Calculated properties

At the PBEsol level, a Pb-on-In substitution (site 1 of 2) in InSc₂N₃ [Amm2] (on 1 of 4 sublattice sites) shows an energy of substitution of 2.3 eV.

According to PBEsol, a Ni-on-Ru substitution in B2 RuAl [Pm3̄m] (on 1 of 16 sublattice sites) has an energy of substitution of -0.3 eV.